DFT results

- interfacial N dangling bond backed by three Ga, with F added, in Si3N4 on the polar faces of Al0.25Ga0.75N, 1.0 Å deep in Al0.25Ga0.75N, interface 2, N-face (000-1) Al0.25Ga0.75N/Si3N4: r2SCAN (remark: one site in one model; the site was built around H, so may be tight; a lower structure may be missing; the passivant doesn't stay bonded at the defect; the defect moves or rebonds away from this site; its depth differs with its charge; not checked against measurements) reaction energy ΔE of passivation by atom exchange with F2 molecules, for a Fermi level in the middle of the Al0.25Ga0.75N band gap (ΔE < 0 if exothermic) -1.90 eV, HF-based passivation reaction energy with 1/2 H2 by-product (negative if exothermic), Fermi energy at mid-gap of Al0.25Ga0.75N 0.91 eV